Simulation summary

[r²SCAN] Gd3LuV4O16 (gadolinium lutetium vanadium oxide) (C222), 155Gd nuclear gamma resonance (NGR) spectrum: average Mössbauer isomer shift (IS) referenced to a source in a matrix of SmPd3 = 0.59 mm/s
[r²SCAN] MgAg6In5 (C2/m): lightness in the CIE L*a*b* color space = 93, CIELAB a* = -1, CIELAB yellow-blue coordinate b* = 1, chroma C* = 1
[r2SCAN+rVV10] NaAgUSe3 (Cmcm): mean atomic volume = 25 A^3/atom
[r²SCAN] Mn5Sb4 (I4/m): bulk modulus B0 = 41 GPa
[r²SCAN] DyIr2Si2 (dysprosium iridium silicide) (P4/nmm): R(450 nm) = 45 %, R(550 nm) = 48 %, R(633 nm) = 53 %, R(650 nm) = 53 %
[HSE06] Ba2CaCr2F14 (barium calcium chromium fluoride) (P2/c): computed min. direct gap = 2.98 eV
[r²SCAN] Li3Y3HfSe8 (lithium yttrium hafnium selenide) (R-3m): electron band mass = 0.59 mₑ
[r²SCAN] intermetallic Ca4Ni (Pm-3m): mean atomic volume = 35 A^3/atom
[r²SCAN] Cu2Au4Ga (I4/mmm): EFG Vzz (Cu) = -1.86 ×10²¹ V/m², quadrupole asymmetry parameter for copper = 0.03, magnitude of e²qQ/h at the Cu site = 9.91 MHz, highest NQR transition frequency for Cu = 4.95 MHz, EFG Vzz (Ga) = -1.38 ×10²¹ V/m², quadrupole asymmetry parameter for gallium = 0.00
[r²SCAN] EuRh6Si4 (P-6m2): mean atomic volume = 15 A^3/atom
[r²SCAN] intermetallic SrAu5In (I-4m2): first-neighbor distance r(Au–In) = 2.74 Å, Au–Au nearest-neighbor distance = 2.81 Å, first-neighbor distance r(Sr–Au) = 3.16 Å
[r²SCAN] Li2WSiN4 (I-4): computed lowest direct energy gap with spin–orbit effects = 3.02 eV
[r²SCAN] intermetallic ScAgGa2 (P4/mmm): spectral width of the hyperbolic regime = 0.00 eV, average interband contribution to Im(ε) in the 800–2500 nm range = 27
[r2SCAN+rVV10] NaRuCl6 (R-3m): mean atomic volume = 28 A^3/atom
[r²SCAN] Zr2NiCu3Si4 (P-4m2): real dielectric function ε1(633 nm) = 2.7, imaginary part of the dielectric function at 633 nm = 23
[r2SCAN+rVV10] RbCeAuS3 (Cmcm): electron DOS effective mass = 33 mₑ, effective density of states at the conduction band edge at 300 K = 4.7e+21 cm^-3, gap to the next-higher conduction band = 0.00 eV, hole effective mass = 1.6 mₑ, hole DOS mass mdh = 3.2 mₑ, effective DOS Nv (T = 300 K) = 1.4e+20 cm^-3
[r²SCAN] Al2 B2 F2 O6 Sn1 (I4_1/amd): effective mass of holes in the c direction = 1.7 mₑ
[r²SCAN] Sc5ZrP6 (scandium zirconium phosphide) (C2/m): stiffness coefficient c11 = 206 GPa, stiffness coefficient c12 = 54.3 GPa, stiffness coefficient c13 = 67.8 GPa, stiffness coefficient c22 = 206 GPa, stiffness coefficient c23 = 67.9 GPa, stiffness coefficient c33 = 192 GPa
[r²SCAN] SrMg2ZnGe (I4mm): interband ε2 at 3 eV = 11, interband ε2 at 5 eV = 4.9
[r²SCAN] intermetallic V3MoMn2 (P4/mmm): dip position in the reflection spectrum = 480 nm, dip reflectivity R_dip = 53 %
[r²SCAN] YRuRh2C (yttrium ruthenium rhodium carbide) (P4/mmm), 99Ru nuclear gamma resonance (NGR) spectrum: Ru isomer shift relative to Ru metal = -0.40 mm/s, quadrupolar coupling constant at the Ru nucleus = -0.28 mm/s, EFG Vzz (Ru) = -3.68 ×10²¹ V/m², quadrupole asymmetry parameter for ruthenium = 0.00
[r²SCAN] Ni6ZnSb (nickel zinc antimonide) (P-6m2): 3d-projected local density of states at the Fermi level per eV per nickel atom = 0.73, 3d-projected local density of states at the Fermi level per eV per zinc atom = 0.009, 5s-projected local density of states at the Fermi level per eV per antimony atom = 0.021, 5p-projected local density of states at the Fermi level per eV per antimony atom = 0.19
[r2SCAN+rVV10 shifted to the HSE06 gap] Dy1 I6 Sb1 (C2): index of refraction at 589 nm for light polarized perpendicular to the ab-plane = 2.57, RI at 589 nm (along b) = 2.68, refractive index for 589 nm light polarised parallel to the a-axis = 2.68
[r²SCAN] Al2 Au1 Cr1 Ir2 Ti2 (P-4m2): logarithmic volume derivative of the magnetic moment = 4.22, bulk modulus −V(∂P/∂V) = 191 GPa
[HSE06] KSrHgSb (potassium strontium mercury antimonide) (F-43m): computed min. direct gap = 1.37 eV, computed band gap in the presence of spin-orbit coupling = 1.00 eV, computed lowest direct energy gap with spin–orbit effects = 1.00 eV
[r²SCAN] intermetallic HfRh4Zn2Sn (P4/mmm): per-atom electron population of the occupied Hf(5d) states = 2.9, centre of gravity of the occupied Hf 5d states with respect to the Fermi energy = -3.48 eV, per-atom electron population of the occupied Rh(4d) states = 8.6, centre of gravity of the occupied Rh 4d states with respect to the Fermi energy = -2.94 eV, per-atom electron population of the occupied Zn(3d) states = 10, centre of gravity of the occupied Zn 3d states with respect to the Fermi energy = -7.55 eV
[r²SCAN] CaY15O24 (calcium yttrium oxide) (C2): first-neighbor distance r(Y–O) = 2.22 Å, first-neighbor distance r(Ca–O) = 2.30 Å
[r²SCAN] Sc2Ru12Si7 (scandium ruthenium silicide) (P-6): formation energy = -0.6 eV/atom
[r2SCAN shifted to the HSE06 gap] ScIn2AlO6 (scandium indium aluminum oxide) (R3): refractive index at 589 nm (E ⊥ c) = 2.02, real part of the refractive index for E ∥ c at 589 nm = 1.96
[r2SCAN shifted to the HSE06 gap] AuCrSe2 (gold chromium selenide) (R-3m): refractive index at 589 nm (E ⊥ c) = 3.86, real part of the refractive index for E ∥ c at 589 nm = 3.71
[r²SCAN] intermetallic Ba2Ir3Al9 (Cmcm): per-atom electron population of the occupied Ba(5p) states = 5.9, centre of gravity of the occupied Ba 5p states with respect to the Fermi energy = -13.14 eV, per-atom electron population of the occupied Ir(5d) states = 8.2, centre of gravity of the occupied Ir 5d states with respect to the Fermi energy = -2.89 eV, per-atom electron population of the occupied Al(3p) states = 2.3, centre of gravity of the occupied Al 3p states with respect to the Fermi energy = -3.46 eV
[r²SCAN] intermetallic PrCo2Al8 (Pbam): Bader partial charge averaged over Pr sites = 1.21 e, Bader partial charge averaged over Co sites = -4.43 e, Bader partial charge averaged over Al sites = 0.96 e